{"compound": "Li2LaSn", "space_group": "Fm-3m", "method": "PBE", "volume [Å³ per atom]": 21.8}
{"compound": "orthorhombic WNbKO6", "space_group": "Ima2", "method": "r2SCAN", "volume [Å³ per atom]": 15.8}
{"compound": "cubic GaBa2SbO6", "space_group": "Fm-3m", "method": "r2SCAN", "volume [Å³ per atom]": 13.1}
{"compound": "Pa2CS3", "space_group": "Pccm", "method": "r²SCAN+rVV10", "volume [Å³ per atom]": 19.3}